Relaxed structures from a DFT study of Ga on Hf's site near the interface of amorphous HfO2 on amorphous InGaZnO4

They can include metastable forms and reference structures, such as a clean host or a free molecule. Learned potentials proposed many of the starting structures, and made any amorphous part.

A periodic cell (Ga21Hf39In20O160Zn20, charge -1), relaxed in HSE06:
260
Lattice="11 0 0 0 11 0 0 0 26.3517" pbc="T T T"
O 7.979 0.942 0.006
In 1.541 9.495 0.039
O 6.017 8.429 0.1
O 4.326 5.758 0.392
O 5.232 0.135 0.51
O 3.312 8.374 0.598
Ga 0.803 4.196 0.738
O 10.315 5.424 0.769
Zn 5.189 2.053 1.034
In 9.072 2.419 1.03
O 0.163 7.888 1.159
O 7.175 5.414 1.621
Zn 6.934 7.485 1.563
O 7.664 9.754 1.565
In 4.746 9.577 1.742
In 9.71 9.423 1.807
O 1.823 5.388 1.93
O 0.74 10.291 1.878
In 1.913 1.057 1.982
Zn 7.224 0.531 2.104
In 3.587 6.653 2.101
O 6.813 2.493 2.156
O 0.918 2.913 2.157
Ga 8.992 5.542 2.186
O 3.705 2.175 2.32
O 8.719 7.409 2.356
Ga 0.7 6.778 2.511
O 9.227 3.756 2.724
O 5.295 7.773 2.735
O 9.153 1.014 2.763
Zn 2.906 3.826 2.903
Zn 6.187 4.197 2.853
O 3.213 10.463 2.88
O 2.022 7.826 3.166
O 5.857 10.89 3.442
O 4.531 4.92 3.463
O 10.48 5.957 3.633
Ga 1.641 9.615 3.553
Zn 4.228 0.921 3.786
Zn 8.2 2.429 3.941
In 0.104 3.897 3.861
O 10.233 9.275 3.909
O 1.194 0.597 4.126
O 7.626 5.946 4.53
In 9.062 7.584 4.519
In 10.162 0.328 4.571
O 1.994 4.067 4.635
In 5.752 7.105 4.664
Ga 6.813 10.339 4.883
O 6.758 3.215 5.031
O 3.681 6.833 5.002
O 7.208 8.594 4.994
O 10.166 2.664 5.217
O 8.173 0.587 5.313
O 2.028 9.42 5.436
O 3.708 1.685 5.468
In 3.644 4.832 5.566
Ga 7.233 4.771 5.885
In 1.98 0.588 6.109
Zn 5.414 2.119 6.101
Ga 2.982 8.024 6.154
O 5.624 5.569 6.32
O 5.951 0.057 6.367
O 9.876 7.485 6.461
O 10.924 10.725 6.502
Zn 0.351 8.777 6.748
O 4.702 8.472 6.79
Ga 10.602 3.036 6.966
Ga 7.719 0.937 7.126
O 0.041 4.75 7.45
O 8.31 4.865 7.387
O 1.776 7.421 7.388
Ga 4.839 10.136 7.515
O 0.966 1.902 7.617
O 3.27 4.498 7.585
Ga 9.73 6.078 7.586
O 6.462 2.223 7.726
Zn 5.547 6.953 7.711
O 3.099 10.708 7.729
O 9.171 2.147 7.793
Zn 1.722 5.601 8.084
O 8.435 10.579 8.135
In 10.378 0.369 8.446
O 7.173 7.266 8.698
O 0.567 9.528 8.848
In 7.783 3.45 8.934
O 5.726 10.404 9.075
Zn 2.024 2.254 9.156
Ga 4.186 4.532 9.258
O 4.499 6.431 9.257
O 10.215 6.662 9.328
In 7.533 9.17 9.291
Ga 2.342 9.984 9.277
Zn 5.491 1.386 9.467
O 3.924 2.678 9.554
O 6.091 4.472 9.995
O 3.612 8.901 10.02
O 2.386 5.394 10.107
Ga 10.874 8.313 10.068
O 2.14 0.464 10.291
O 7.165 1.956 10.301
O 10.08 0.905 10.407
Ga 3.145 7.128 10.539
O 9.004 3.956 10.6
In 6.305 6.583 10.551
O 9.256 9.003 10.613
Ga 9.604 5.682 10.785
O 1.343 2.755 10.936
O 1.375 7.895 11.059
O 6.457 8.753 11.092
Ga 4.902 9.837 11.106
O 5.022 0.666 11.316
In 8.319 0.669 11.379
Zn 0.638 0.623 11.56
In 3.371 1.845 11.57
Ga 1.694 4.406 11.625
O 8.155 6.424 11.615
Zn 6.759 3.344 11.707
O 10.992 5.212 11.89
O 4.527 6.726 11.863
O 3.478 3.916 12.143
In 9.864 3.237 12.46
In 8.582 8.45 12.554
O 0.283 9.953 12.554
O 4.237 9.416 12.793
O 7.942 2.173 12.893
Ga 4.443 5.226 12.89
Ga 1.053 8.332 12.947
O 8.037 10.501 13.008
O 6.161 4.524 13.133
O 10.79 1.577 13.192
O 2.639 1.032 13.32
O 10.388 7.491 13.337
O 2.012 6.715 13.432
Zn 5.539 8.289 13.517
O 1.172 3.927 13.579
Zn 7.742 5.787 13.688
O 7.232 7.632 13.837
O 9.399 4.612 13.963
Zn 10.33 10.732 13.971
Hf 0.232 5.736 14.108
Zn 3.279 10.342 14.148
Hf 1.448 2.143 14.474
Hf 7.434 0.969 14.628
O 4.259 5.536 14.712
O 1.852 8.874 14.727
O 5.666 2.266 15.089
Hf 2.99 7.168 15.26
O 4.725 8.228 15.341
Hf 5.66 4.245 15.408
O 8.991 10.894 15.365
O 0.69 0.332 15.503
O 7.351 5.176 15.614
O 8.454 2.358 15.707
O 6.114 10.837 15.73
O 2.895 2.644 15.846
O 1.649 5.689 15.794
O 0.11 2.801 15.931
O 10.202 6.022 15.881
O 3.364 10.767 16.044
Hf 9.188 4.28 16.162
Hf 4.544 1.273 16.55
Hf 10.017 1.163 16.566
Hf 1.327 9.754 16.722
Hf 5.87 9.044 16.796
O 7.533 8.029 16.948
O 2.404 7.876 17.125
O 10.811 8.279 17.103
O 5.415 4.299 17.342
Hf 0.589 6.426 17.412
Hf 1.781 3.375 17.485
O 10.882 4.354 17.641
O 10.522 10.618 17.793
O 8.305 4.626 17.912
O 5.107 7.426 17.916
O 5.885 1.481 18.054
Hf 6.75 6.125 18.178
Hf 9.065 8.748 18.155
O 9.33 1.949 18.291
O 3.495 2.295 18.259
O 2.298 10.291 18.336
O 2.103 5.179 18.521
O 5.13 9.937 18.518
O 7.975 10.39 18.538
O 1.042 2.026 18.667
Hf 3.559 8.531 19.027
Hf 5.262 3.217 19.174
O 8.125 7.203 19.232
Hf 9.815 3.728 19.26
O 10.583 6.233 19.262
Hf 9.723 0.383 19.657
Hf 2.573 0.856 19.695
O 5.832 5.318 19.703
O 1.679 7.82 19.693
Hf 6.35 0.255 19.761
O 9.997 9.066 19.958
O 6.87 2.529 20.214
Hf 1.388 5.835 20.341
O 4.589 1.272 20.37
O 8.593 4.739 20.443
O 0.595 0.168 20.557
O 3.038 9.949 20.616
O 9.753 2.188 20.736
O 0.364 4.134 20.681
O 4.277 7.608 20.651
O 4.213 3.823 20.794
O 8.143 0.144 20.917
Hf 9.273 6.587 20.89
Hf 0.806 9.154 21.077
O 2.302 2.057 21.361
O 6.034 9.89 21.44
Hf 4.653 5.726 21.592
O 0.149 6.996 21.73
Hf 7.578 3.586 21.804
Hf 0.416 2.365 21.862
O 2.56 5.904 21.93
O 8.01 7.754 21.894
Hf 4.157 2.329 22.319
O 6.486 5.212 22.291
Hf 4.188 9.232 22.264
Hf 7.933 9.714 22.375
O 10.159 9.524 22.543
O 2.11 8.646 22.581
O 4.094 0.238 22.848
O 8.912 5.396 22.796
O 6.209 2.42 22.918
O 5.064 7.401 23.093
O 4.146 4.255 23.211
O 0.574 0.908 23.282
O 8.773 2.807 23.259
Hf 1.497 6.917 23.465
O 0.416 3.396 23.582
Hf 7.269 6.675 23.576
O 8.551 0.076 23.948
Ga 10.398 10.604 23.999
O 7.272 8.717 24.088
O 3.22 2.078 24.259
Hf 9.698 4.356 24.379
Hf 7.426 1.836 24.508
O 0.102 5.846 24.533
O 3.954 9.312 24.501
O 6.171 0.235 24.573
O 2.974 6.288 24.645
Hf 4.194 0.261 24.894
O 5.902 5.894 24.899
O 0.736 8.264 24.894
Hf 1.218 1.867 24.985
O 8.561 6.239 25.142
Hf 3.877 4.353 25.163
Hf 4.542 7.44 25.285
O 0.183 0.056 25.581
O 8.185 3.52 25.637
O 5.424 3.132 25.805
Hf 10.223 7.199 25.823
Hf 7.387 9.93 25.796
O 2.152 3.644 25.967
O 9.222 8.985 25.994
O 10.691 2.896 26.067
O 2.524 0.549 26.249
Zn 6.722 4.731 26.214

A periodic cell (Ga21Hf39In20O160Zn20, charge -1), relaxed in HSE06:
260
Lattice="11 0 0 0 11 0 0 0 26.3517" pbc="T T T"
O 7.87 1.002 0.082
O 6.045 8.422 0.103
In 1.656 9.341 0.156
O 4.359 5.724 0.43
O 5.074 0.139 0.517
O 3.397 8.299 0.648
Ga 0.859 4.291 0.713
O 10.386 5.555 0.849
In 9.508 2.106 0.864
Zn 5.187 2.046 1.016
O 0.185 7.931 1.15
O 7.181 5.418 1.649
Zn 6.961 7.493 1.585
O 7.634 9.755 1.55
In 9.692 9.47 1.82
In 4.809 9.564 1.792
O 0.727 10.286 1.827
In 1.891 1.018 1.914
O 0.767 2.819 2.002
O 1.839 5.348 1.974
Zn 7.232 0.577 2.054
O 3.626 2.156 2.244
Ga 9.001 5.492 2.184
In 3.608 6.623 2.157
O 8.754 7.408 2.341
O 6.583 2.423 2.377
Ga 0.652 6.743 2.478
O 9.226 3.666 2.623
O 9.213 0.913 2.668
Zn 6.165 4.233 2.85
O 5.326 7.745 2.766
O 3.187 10.43 2.843
Zn 2.932 3.796 2.905
O 1.981 7.802 3.139
O 5.838 10.834 3.404
O 4.501 4.907 3.474
O 10.461 5.904 3.631
Ga 1.608 9.596 3.553
Zn 4.225 0.917 3.72
Zn 8.126 2.45 3.803
In 0.085 3.825 3.781
O 10.278 9.274 3.904
O 1.195 0.58 4.095
O 7.629 5.954 4.54
In 9.085 7.572 4.505
In 10.166 0.349 4.568
O 1.973 4.011 4.596
In 5.766 7.132 4.714
Ga 6.821 10.342 4.846
O 3.669 6.827 4.981
O 7.245 8.606 4.988
O 6.796 3.215 5.075
O 10.206 2.62 5.194
O 8.168 0.609 5.25
O 3.726 1.672 5.419
O 2.029 9.411 5.428
In 3.613 4.827 5.553
Ga 7.239 4.78 5.897
In 1.993 0.589 6.079
Zn 5.428 2.123 6.068
Ga 2.982 8.017 6.144
O 5.964 0.058 6.333
O 5.618 5.579 6.317
O 9.894 7.479 6.451
O 10.933 10.727 6.489
O 4.72 8.467 6.75
Zn 0.358 8.779 6.739
Ga 10.626 3.029 6.935
Ga 7.729 0.949 7.081
O 0.051 4.742 7.438
O 8.309 4.88 7.404
O 1.789 7.419 7.389
Ga 4.854 10.137 7.481
O 0.984 1.897 7.603
O 3.266 4.492 7.572
Ga 9.744 6.073 7.578
O 6.461 2.209 7.722
Zn 5.542 6.953 7.716
O 3.111 10.7 7.704
O 9.181 2.151 7.763
Zn 1.722 5.6 8.088
O 8.437 10.583 8.096
In 10.379 0.37 8.429
O 7.164 7.28 8.697
O 0.575 9.526 8.838
In 7.79 3.439 8.924
O 5.726 10.397 9.049
Zn 2.028 2.251 9.149
Ga 4.191 4.528 9.249
O 4.491 6.428 9.252
O 10.224 6.656 9.323
In 7.535 9.186 9.276
Ga 2.352 9.987 9.257
Zn 5.497 1.378 9.451
O 3.927 2.678 9.549
O 6.094 4.476 9.987
O 3.61 8.899 10.019
O 2.381 5.39 10.104
Ga 10.879 8.312 10.057
O 2.144 0.462 10.278
O 7.165 1.956 10.3
O 10.08 0.898 10.393
In 6.306 6.589 10.547
Ga 3.14 7.125 10.536
O 8.996 3.953 10.605
O 9.259 9.004 10.6
Ga 9.605 5.679 10.78
O 1.348 2.749 10.935
O 1.371 7.889 11.061
O 6.463 8.764 11.087
Ga 4.898 9.83 11.109
O 5.019 0.658 11.299
In 8.323 0.676 11.379
Zn 0.638 0.624 11.549
In 3.374 1.843 11.565
Ga 1.693 4.401 11.624
O 8.157 6.426 11.61
Zn 6.767 3.356 11.697
O 10.989 5.207 11.892
O 4.525 6.726 11.856
O 3.476 3.916 12.146
In 9.86 3.243 12.471
In 8.579 8.449 12.541
O 0.293 9.959 12.561
O 4.237 9.417 12.801
O 7.94 2.176 12.897
Ga 4.444 5.228 12.887
Ga 1.049 8.332 12.949
O 8.061 10.505 13.01
O 6.164 4.528 13.133
O 10.791 1.578 13.189
O 2.646 1.038 13.324
O 10.385 7.491 13.338
O 2.008 6.719 13.444
Zn 5.539 8.296 13.531
O 1.169 3.929 13.585
Zn 7.742 5.791 13.691
O 7.233 7.637 13.833
O 9.397 4.618 13.973
Zn 10.318 10.737 13.966
Hf 0.231 5.739 14.116
Zn 3.27 10.342 14.153
Hf 1.445 2.142 14.476
Hf 7.435 0.976 14.635
O 4.258 5.54 14.711
O 1.845 8.873 14.742
O 5.667 2.271 15.09
Hf 2.986 7.168 15.27
Hf 5.66 4.251 15.41
O 4.721 8.228 15.352
O 8.989 10.903 15.374
O 0.685 0.334 15.512
O 7.35 5.181 15.621
O 8.451 2.365 15.716
O 6.111 10.838 15.732
O 1.649 5.689 15.811
O 2.89 2.647 15.852
O 0.109 2.806 15.937
O 10.205 6.027 15.891
O 3.362 10.766 16.052
Hf 9.186 4.287 16.175
Hf 4.541 1.277 16.545
Hf 10.017 1.17 16.576
Hf 1.317 9.753 16.731
Hf 5.86 9.048 16.809
O 7.531 8.045 16.97
O 2.396 7.876 17.141
O 10.803 8.277 17.139
O 5.409 4.299 17.344
Hf 0.589 6.425 17.432
Hf 1.778 3.379 17.492
O 10.884 4.361 17.648
O 10.512 10.622 17.809
O 8.308 4.644 17.926
O 5.103 7.425 17.926
O 5.871 1.476 18.053
Hf 6.75 6.131 18.193
Hf 9.059 8.752 18.186
O 9.336 1.968 18.299
O 3.491 2.3 18.264
O 2.287 10.291 18.344
O 2.098 5.187 18.544
O 5.12 9.933 18.533
O 7.973 10.4 18.56
O 1.044 2.021 18.668
Hf 3.542 8.529 19.041
Hf 5.25 3.214 19.171
Hf 9.826 3.751 19.28
O 10.582 6.213 19.296
O 8.123 7.206 19.252
Hf 9.705 0.398 19.662
Hf 2.578 0.854 19.693
O 5.833 5.31 19.711
O 1.666 7.831 19.724
Hf 6.34 0.253 19.776
O 9.985 9.081 20.008
O 6.86 2.509 20.2
O 4.581 1.27 20.374
Hf 1.381 5.835 20.37
O 8.602 4.745 20.472
O 0.573 0.197 20.593
O 3.025 9.95 20.625
O 9.73 2.199 20.75
O 0.39 4.104 20.691
O 4.272 7.607 20.664
O 4.211 3.818 20.801
O 8.135 0.164 20.932
Hf 9.27 6.608 20.927
Hf 0.798 9.172 21.125
O 2.308 2.047 21.361
O 6.029 9.906 21.45
Hf 4.66 5.718 21.603
Hf 0.419 2.3 21.847
Hf 7.561 3.562 21.782
O 0.151 7.034 21.761
O 8.003 7.797 21.901
O 2.558 5.917 21.959
Hf 4.15 2.321 22.329
O 6.501 5.205 22.291
Hf 4.202 9.22 22.265
Hf 7.956 9.755 22.405
O 2.12 8.655 22.597
O 10.135 9.622 22.664
O 4.064 0.221 22.847
O 8.928 5.501 22.802
O 6.18 2.417 22.899
O 5.102 7.379 23.094
O 4.156 4.266 23.212
O 0.636 0.872 23.344
O 8.72 2.852 23.276
O 0.415 3.406 23.518
Hf 1.524 6.94 23.494
Hf 7.264 6.695 23.565
O 8.453 0.142 23.996
O 7.269 8.736 24.102
Ga 10.301 10.77 24.141
O 3.265 2.098 24.294
Hf 9.687 4.388 24.367
O 3.967 9.259 24.5
O 6.112 0.273 24.632
Hf 7.318 1.934 24.576
O 0.1 5.909 24.555
O 2.993 6.289 24.675
Hf 4.125 0.225 24.888
O 5.91 5.854 24.905
O 0.764 8.344 24.928
Hf 1.199 2.011 24.963
Hf 3.967 4.35 25.172
O 8.547 6.271 25.18
Hf 4.579 7.419 25.311
O 8.242 3.533 25.64
O 10.738 0.689 25.738
O 5.536 3.093 25.766
Hf 10.21 7.258 25.826
Hf 7.367 9.962 25.781
O 10.745 3.233 25.941
O 2.238 3.666 25.995
O 9.276 9.11 25.963
O 2.343 0.395 26.111
Zn 6.833 4.757 26.221

A periodic cell (Ga21Hf39In20O160Zn20, charge +1), relaxed in HSE06:
260
Lattice="11 0 0 0 11 0 0 0 26.3517" pbc="T T T"
O 8.037 0.935 0.018
In 1.642 9.44 0.004
O 6.064 8.382 0.107
O 4.37 5.746 0.429
O 5.311 0.054 0.52
O 3.352 8.329 0.619
Ga 0.838 4.193 0.726
O 10.316 5.39 0.741
Zn 5.246 1.999 1.049
In 9.119 2.415 1.06
O 0.151 7.877 1.126
O 7.789 9.714 1.476
Zn 6.98 7.481 1.597
O 7.199 5.404 1.69
O 0.75 10.302 1.749
In 9.783 9.431 1.84
In 4.749 9.546 1.785
O 1.844 5.389 1.891
In 1.941 1.038 2.033
Zn 7.292 0.478 2.092
O 0.945 2.904 2.136
O 6.861 2.447 2.174
Ga 9.02 5.534 2.225
In 3.643 6.6 2.191
O 3.756 2.134 2.314
O 8.778 7.417 2.351
Ga 0.727 6.769 2.479
O 9.207 0.956 2.748
O 9.263 3.736 2.738
O 5.354 7.766 2.749
Zn 2.924 3.774 2.876
Zn 6.24 4.143 2.935
O 3.209 10.43 2.893
O 2.029 7.826 3.136
O 4.536 4.87 3.417
O 5.901 10.838 3.405
O 10.515 5.946 3.609
Ga 1.605 9.593 3.57
Zn 4.275 0.877 3.785
In 0.138 3.884 3.865
O 10.387 9.261 3.903
Zn 8.228 2.405 3.964
O 1.199 0.58 4.092
O 7.706 5.971 4.542
In 9.158 7.577 4.54
In 10.181 0.334 4.595
O 2.027 4.081 4.598
In 5.847 7.178 4.697
O 3.748 6.858 4.903
Ga 6.848 10.364 4.886
O 6.755 3.268 4.993
O 7.324 8.639 4.969
O 10.185 2.647 5.207
O 8.184 0.642 5.295
O 3.728 1.671 5.434
O 2.061 9.432 5.426
In 3.709 4.855 5.483
Ga 7.278 4.796 5.891
In 2.002 0.59 6.09
Zn 5.406 2.153 6.108
Ga 3.033 8.027 6.08
O 5.963 0.087 6.343
O 5.671 5.626 6.278
O 9.926 7.475 6.49
O 10.948 10.713 6.487
O 4.757 8.511 6.696
Zn 0.407 8.763 6.77
Ga 10.608 3.032 6.963
Ga 7.713 0.963 7.128
O 1.848 7.399 7.314
O 0.06 4.747 7.417
O 8.333 4.861 7.403
O 3.344 4.451 7.475
Ga 4.846 10.158 7.492
O 0.98 1.896 7.58
Ga 9.748 6.073 7.626
O 6.465 2.254 7.719
Zn 5.579 7.007 7.67
O 3.107 10.727 7.718
O 9.179 2.155 7.796
Zn 1.775 5.566 7.942
O 8.436 10.578 8.085
In 10.376 0.351 8.424
O 7.177 7.307 8.676
O 0.567 9.499 8.826
In 7.808 3.451 8.962
O 5.73 10.436 9.049
Zn 2.042 2.227 9.115
Ga 4.27 4.54 9.121
O 4.487 6.451 9.158
In 7.525 9.206 9.287
Ga 2.329 10.005 9.261
O 10.188 6.611 9.387
Zn 5.473 1.404 9.484
O 3.914 2.731 9.576
O 6.098 4.5 9.893
O 2.367 5.424 9.931
O 3.612 8.923 9.971
Ga 10.846 8.299 10.065
O 2.126 0.481 10.281
O 7.148 1.957 10.322
O 10.074 0.882 10.377
Ga 3.124 7.149 10.425
In 6.267 6.606 10.497
O 9.233 9.006 10.598
O 8.949 3.928 10.717
O 1.29 2.765 10.862
Ga 9.56 5.65 10.866
O 1.37 7.858 11.008
O 6.434 8.787 11.088
Ga 4.867 9.854 11.1
O 4.952 0.685 11.299
Ga 1.629 4.473 11.336
In 8.339 0.681 11.383
Zn 0.614 0.622 11.546
In 3.32 1.909 11.57
O 8.078 6.432 11.597
Zn 6.796 3.346 11.72
O 4.457 6.711 11.75
O 0.016 5.156 11.938
O 3.17 3.975 12.278
In 8.523 8.421 12.533
O 0.294 9.937 12.495
In 9.897 3.23 12.634
Ga 4.299 5.264 12.828
O 4.181 9.407 12.776
O 7.966 2.154 12.928
Ga 1.02 8.315 12.892
O 5.97 4.465 13.047
O 8.118 10.508 13.033
O 10.86 1.531 13.229
O 10.333 7.501 13.267
O 2.74 1.119 13.374
O 1.935 6.724 13.43
Zn 5.495 8.348 13.546
Zn 7.453 5.765 13.61
O 7.159 7.645 13.843
O 9.19 4.757 13.886
Zn 10.25 10.674 13.916
O 0.754 3.805 14.028
Hf 0.17 5.758 14.127
Zn 3.229 10.353 14.12
Hf 7.471 1.002 14.648
Hf 1.512 2.06 14.605
O 4.172 5.662 14.635
O 1.832 8.9 14.718
O 5.805 2.266 15.155
Hf 2.932 7.244 15.249
O 0.559 0.175 15.371
O 4.677 8.313 15.376
O 8.919 10.892 15.447
Hf 5.227 4.164 15.487
O 8.693 2.441 15.628
O 7.007 5.124 15.568
O 6.077 10.829 15.729
O 3.269 2.942 15.832
O 1.58 5.797 15.773
O 10.073 6.048 15.872
Hf 8.831 4.453 16.004
O 3.201 10.948 15.992
Hf 4.602 1.24 16.547
O 0.738 2.29 16.473
Hf 10.049 1.125 16.585
Hf 1.31 9.77 16.725
Hf 5.888 9.036 16.794
O 7.526 7.979 16.987
O 10.766 8.298 17.099
O 2.392 7.941 17.152
O 5.283 4.326 17.435
Hf 0.483 6.403 17.359
O 10.85 4.304 17.536
Hf 1.892 3.387 17.666
O 8.187 4.671 17.883
O 5.073 7.454 17.939
O 10.578 10.662 17.857
O 5.93 1.491 18.074
Hf 6.656 6.158 18.239
Hf 9.053 8.698 18.206
O 9.356 1.931 18.301
O 3.488 2.148 18.26
O 2.288 10.339 18.36
O 2.039 5.274 18.52
O 5.098 9.971 18.478
O 7.978 10.369 18.551
Hf 3.52 8.556 19.021
Hf 9.704 3.789 19.127
Hf 5.278 3.191 19.211
O 10.505 6.318 19.21
O 1.185 2.356 19.264
O 8.05 7.224 19.303
Hf 6.362 0.227 19.745
Hf 9.676 0.385 19.69
O 1.621 7.925 19.732
Hf 2.687 0.808 19.765
O 5.757 5.316 19.758
O 9.961 9.127 20.011
O 6.892 2.551 20.216
Hf 1.354 5.98 20.317
O 4.654 1.25 20.398
O 8.517 4.766 20.397
O 4.209 7.563 20.648
O 3.084 9.945 20.646
O 0.54 0.233 20.657
O 9.668 2.269 20.711
O 0.214 4.339 20.679
O 4.158 3.754 20.8
O 8.109 0.167 20.949
Hf 9.25 6.553 20.905
Hf 0.739 9.191 21.16
Hf 0.551 2.477 21.369
O 6.038 9.826 21.408
O 2.409 1.822 21.556
Hf 4.637 5.676 21.584
O 0.123 7.046 21.749
Hf 7.652 3.557 21.812
O 2.517 5.832 21.916
O 8.032 7.74 21.937
O 6.484 5.167 22.284
Hf 4.202 9.177 22.269
Hf 4.234 2.284 22.352
Hf 7.9 9.71 22.377
O 2.12 8.615 22.592
O 10.155 9.543 22.608
O 8.901 5.349 22.793
O 4.171 0.165 22.888
O 6.26 2.389 22.915
O 5.082 7.349 23.088
O 4.16 4.215 23.227
O 0.226 1.821 23.363
O 8.749 2.83 23.372
O 0.443 3.275 23.412
Hf 1.537 6.867 23.454
Hf 7.222 6.648 23.55
O 8.498 0.019 24
O 7.21 8.702 24.085
O 3.268 2.013 24.273
Ga 10.165 10.149 24.33
Hf 9.612 4.365 24.444
O 0.146 5.734 24.527
O 3.934 9.256 24.546
O 6.169 0.248 24.603
Hf 7.403 1.87 24.576
O 3.008 6.259 24.651
Hf 4.215 0.199 24.919
O 5.897 5.82 24.911
O 0.756 8.187 24.887
Hf 1.386 1.865 25.073
O 8.576 6.237 25.118
O 0.544 10.962 25.142
Hf 3.97 4.358 25.18
Hf 4.567 7.412 25.337
O 8.196 3.545 25.74
O 5.497 3.063 25.79
Hf 10.266 7.132 25.802
O 9.368 9.086 25.752
Hf 7.348 9.94 25.767
O 10.754 2.878 26.021
O 2.222 3.646 25.971
O 2.586 0.579 26.323
Zn 6.71 4.737 26.305
